Simulation summary

Compound & Symmetry & Theory & Result \\
\hline
Cu6BiSbSe8 & Amm2 & hybrid DFT (HSE06) & calculated E_g 0.00 eV \\
BaPdBiO6 & P312 & DFT-PBEsol & volume 16.0 A^3/atom \\